DFT results

| Crystal | Symmetry | Method | Relative coherence contribution to the lattice thermal conductivity at room temperature (BTE, HSE06) [%] | Lattice thermal conductivity anisotropy ratio κ_max/κ_min at room temperature (BTE, HSE06) | Lattice contribution to the thermal conductivity at room temperature, minimized over direction (Boltzmann equation, HSE06 hybrid functional) [W/m·K] | HSE06-BTE average phonon linewidth normalized by frequency at room temperature [%] | κl,avg (HSE06, T = 300 K) [W/m·K] |
|---|---|---|---|---|---|---|---|
| AlY3O6 | #36 | Boltzmann equation in the hybrid HSE06 | 10.28 | 1.83 | 3.22 | 1.99 | 4.56 |